CsKZn2Sb2 (space group P-3m1, no. 164); HSE06; computed smallest valence-to-conduction band gap at the same k-point: 1.173 eV; hole eff. mass (directional harmonic avg.): 0.138 mₑ